Simulation summary

Crystal	Space group	System	Functional	Result
Ta₂FeB₂	P4/mbm, No. 127	C_{B} center, substituted fraction x = 1/12	r²SCAN	average DOS within approximately ±0.4 eV of the Fermi level 0.304 states/eV per atom; spin polarization around the Fermi energy 14.96 %; total spin magnetic moment of the cell 12.13 Bohr magnetons; largest atomic spin magnetic moment 2.117 Bohr magnetons
TiTa2WN4	P3m1	Pb substituting for Ta (site 1 of 2), 1 in 8	rMS-RPBEl	average DOS within approximately ±0.4 eV of the Fermi level 0.292 states/eV per atom
PdCoO₂ delafossite	-	Te_{Co} center, substituted fraction x = 1/7	r²SCAN	average DOS within approximately ±0.4 eV of the Fermi level 0.403 states/eV per atom
GeSi₈C₃	Pmm2, No. 25	neutral V_{C} center (next to 2 C), cell size N_atoms = 48	GFN1-xTB (tight binding)	average DOS within approximately ±0.4 eV of the Fermi level 0.303 states/eV per atom
ordered Zr₁.₅Ti₀.₅MoN₃	P1̄, No. 2	-	LAK	average DOS within approximately ±0.4 eV of the Fermi level 0.385 states/eV per atom
VRh2Ga	I4/mmm	-	GGA-PBEsol	average DOS within approximately ±0.4 eV of the Fermi level 0.877 states/eV per atom; spin polarization around the Fermi energy 17.41 %; largest atomic spin magnetic moment 0.227 Bohr magnetons
MgHfPd₂	P6₃/mmc, No. 194	-	optB86b-vdW	average DOS within approximately ±0.4 eV of the Fermi level 0.594 states/eV per atom
Co4NiCu3	R-3m	Mn substituting for Co (next to 6 Co and 6 Cu), 1 in 16	GGA-PBEsol	average DOS within approximately ±0.4 eV of the Fermi level 1.086 states/eV per atom; spin polarization around the Fermi energy -59.64 %; largest atomic spin magnetic moment 3.015 Bohr magnetons